First-principles data

PBEsol ΔSCF on r2SCAN+rVV10 geometries run on bare m-HfO2(-111) surface, N atom (bonded to 2 C and Ta, and to Hf of the surface; one of 2 alike) of intact adsorbed Ta(NMe2)5, coverage 0.76 per nm² (remark: not checked against measurements; partly dissociated, with a bond stretched by over 18%) finished: core-level N 1s binding-energy shift relative to N bonded to 2 C and Ta in gaseous Ta(NMe2)5, a mean over 5 such atoms = -0.07 eV
rev-vdW-DF2 run on vdW bilayer of In2S3 with α-In2Se3-type layers stacked AcBbA BcCaB and their four-coordinate sides in contact, at +4% biaxial strain, sites lettered from the bottom, anions in capitals (remark: not checked against measurements) finished: valence band edge Ev relative to the vacuum above the top surface = -7.162 eV, CBM energy referenced to the top-surface vacuum level = -6.520 eV
r2SCAN on r2SCAN+rVV10 geometries run on non-crystalline HfAl2O5, reaction Al-O + H2 → Al-H + H-O of one molecule with one Al-O bond, at one 1.73 Å bond picked for a low product, with the attacked Al bonded to 4 O, and the leaving O to 3 Al at angles of 116° and 125° to the bond (remark: barely checked against measurements; a learned potential made the glass; probably about 0.2 eV too low, to judge by coupled cluster on molecules; the search is unsure in glasses with a metal; the attacked bond doesn't fully break) finished: transition-state energy relative to the gas-phase molecule and pristine glass = 1.57 eV, ETS − E(lowest state of the molecule beside the bond) = 0.97 eV
HSE06 run on α-quartz SiO2 (P3221), Ga on Si's site next to Mg on Si's site, in its lowest form at each charge (remark: the pair may not be bound; the supercell may bias an open shell's anisotropy; not checked against measurements) finished: ΔEf (q = -2, EF = E_VBM) at a hydrostatic volume change ΔV/V0 = -1.5% = 76 meV, ΔEf (q = -2, EF = E_VBM) at a hydrostatic volume change ΔV/V0 = +1.5% = -77 meV, change in defect formation energy at -2% biaxial strain in the (001) plane for charge state -2, with the Fermi level at the VBM = 230 meV, change in defect formation energy at +2% biaxial strain in the (001) plane for charge state -2, with the Fermi level at the VBM = -265 meV, formation enthalpy change of the defect in charge state -2 with uniaxial loading along [100] to -1% strain, preferred orientation, Fermi energy at the valence-band edge = 24 meV, formation enthalpy change of the defect in charge state -2 with uniaxial loading along [100] to +1% strain, preferred orientation, Fermi energy at the valence-band edge = -108 meV
RPBE//rev-vdW-DF2 run on reaction Ni(EtCp)* + H* → Ni* + EtCpH* on Al-terminated NiAl(100), EtCpH: 1-ethylcyclopentadiene (remark: this method puts whole depositions too far uphill) finished: surface reaction energy ΔE, each adsorbate in its own cell = 0.42 eV
BEEF-vdW on rev-vdW-DF2 geometries run on 4H-polytype SiC(0001) with every topmost Si atom bearing one OH, ordered monolayer of the silanetriol C11H26O3Si (O-H* + R-Si(OH)3 → O-Si(OH)2R* + H2O, R = undecyl) (remark: this kind of calculation missed its lab check; on the hexagonally stacked one of this polytype's two terraces; the silanes aren't cross-linked) finished: packing density with the lowest energy per molecule among 3.49, 4.07 and 4.88 = 3.49 molecules/nm²
rev-vdW-DF2 run on atomic boron on Rh(110), 1.6 B atoms/nm², most stable site finished: max. host atom displacement = 0.11 angstrom, host-lattice strain energy = 0.22 eV
r2SCAN run on alpha-quartz GeO2 (P3121), Hf on Ge's site next to Si on Ge's site, charge 0, C1 symmetry, local vibrational mode: the 9th highest of 9, in a phonon gap finished: fraction of the mode's kinetic energy on a nearby Ge atom (2nd largest contribution among 3 such atoms) = 0.05, fraction of the mode's kinetic energy on a nearby Ge atom (3rd largest contribution among 3 such atoms) = 0.03
r2SCAN on r2SCAN+rVV10 geometries run on (0001) surface of AlN with three fluorine atoms for every four outermost aluminum atoms, surface Al atom (bonded to 3 N and F; 1.8 Å below the adsorbate-free surface's top heavy atom; one of 2 alike) beside intact adsorbed EtOH, coverage 1.00 per nm² (remark: the slab has an unscreened polarization field; a bond of the surface opens) finished: initial-state Bader charge of Al (no core hole) = 2.42 e, final-state Bader charge of Al, including the core-hole charge = 2.66 e
PBEsol ΔSCF on r2SCAN+rVV10 geometries run on pristine (010) facet of Pnma NiSi (smallest lattice constant b), surface Si atom (bonded to 4 Ni and Si, and to Co of the adsorbate; 0.1 Å above the adsorbate-free surface's top heavy atom; one of 2 alike) beside intact adsorbed CoCp2, coverage 0.89 per nm² (remark: its lab check passed, but had no case like this; the thin slab distorts; the surface is metastable, as it has a lower form; partly dissociated, with a bond stretched by over 18%; a bond of the surface opens) finished: Si 2p3/2 binding energy (referenced to the Fermi level, calibrated to one measured line) = 99.32 eV, Si 2p3/2 core-level shift with respect to the substrate line = -0.44 eV
PW6B95-D3(BJ)//ωB97X-D3(BJ) run on homogeneous gas-phase protolytic reaction between MoO2Br2 and CH3CH2OH producing MoO2(CH3CH2O)Br and HBr (remark: the same calculation in ωB97M-V missed its lab check on transition metals' reaction enthalpies) finished: ΔH_rxn at 298 K = 7.6 kJ mol⁻¹
RPBE on rescaled r2SCAN geometries run on niobium silicide NbSi2 (P6222), substrate-free layer, 1.13 nm thick, parallel to the (10-11) plane, 29 atomic layers, both faces Si-terminated and cut 0.67 Å above the next Si layer (remark: not checked against measurements; partly reconstructed from the ideal cut) finished: formation energy per atom relative to the bulk compound at 0 K (chemical potential of excess atoms taken from silicon in the diamond structure) = 0.296 eV per atom, surface energy per nominal area at 0 K (excess atoms referenced to diamond-cubic Si) = 1.81 J/m2